Simulation summary

At the r2SCAN level, AlB2-type MgB2 shows a lowest ω_opt(Γ) (< 0 if imaginary) of 343.2 cm^-1.
At the MACE-MPA-0 (machine-learned potential) level, AgNi4Pt2Fe5 in Pmm2 shows a lowest ω_opt(Γ) (< 0 if imaginary) of 77.15 cm^-1.